{"formula": "RhPt3Sb8", "sg": "P2/m, no. 10", "xc": "r2SCAN+rVV10", "G-modulus [GPa]": 56, "Young's modulus of elasticity [GPa]": 146}